First-principles data

cubic MgO2 (magnesium peroxide) (Pa-3, no. 205), ruthenium replacing magnesium, substituted fraction x = 1/8 / PET-OMat-S (machine-learned potential) / substitution energy: 4.0 eV
cinnabar-type mercury telluride, cobalt replacing mercury, doped with 8.33% cobalt / LDA (remark: doubtful: the run may have ended in a false, metastable or unconverged electronic or spin state) / net spin moment of the cell: 0.000 μB / largest spin moment on one atom: 0.000 μB